DFT results

Formula & Symmetry & Case & Method & Remark & Surface energy per unit area [J/m^2] \\
\hline
(201) SrCa2N2 surface & C2/m & - & r2SCAN & may be polar & 0.78 \\
(111) YPd6Sn surface & Fm-3m & - & r2SCAN & - & 1.32 \\
(11-23) Y6In2HfN9 surface & P-31m & - & r2SCAN & - & 1.35 \\
(11-20) La3Mg3Ni2Ag surface & P-62m & alternative termination, non-spin-polarized & PBEsol & - & 0.97 \\